DFT results

We ran HSE06 with 10% exact exchange on Cr3Al4Zn2Te12 (C2/m) (share: 10) and found that its band gap calculated using HSE06 with 10% Hartree–Fock exchange is 0.00 eV.
When BiMg2Te2 (P-3m1) is calculated with r2SCAN+rVV10, the volume per atom is 33.8 Å^3/atom.
We ran r2SCAN+rVV10 on BaLu2Te4 (Pnma) and found that its total magnetic moment per atom is 0.00 μB per atom.
When CeInB2O6 (R-3) is calculated with HSE06, the formation enthalpy is -2.67 eV per atom.
When PbSi2O6 (P-31m) is calculated with r2SCAN+rVV10, the total magnetic moment per atom is 0.00 μB per atom.
When BeBaO2 (Cmcm) is calculated with r2SCAN, the theoretical band gap Eg is 3.30 eV.
We ran PBEsol on the (001) facet of Hg4Ta13Ti3 (Pmm2) and found that its specific surface energy is 0.92 J/m².
We ran r2SCAN on the (10-1) facet of Ti3Al3La5O18 (C2/m) (remark: may be polar) and found that its specific surface energy is 1.51 J/m².
We ran r2SCAN on the (112) facet of Ga10NiTi4Ge (I4/mmm) (no spin) and found that its specific surface energy is 1.05 J/m².
When NiMgGe2O6 (C2/c) is calculated with r2SCAN, the compression modulus is 140 GPa.
When Be2CaN2 (P4/mbm) is calculated with HSE06, the theoretical band gap Eg is 2.48 eV.
We ran r2SCAN on the (0001) facet of Sn4Pb2HgIr5 (P-3m1) (another cut) and found that its specific surface energy is 0.28 J/m².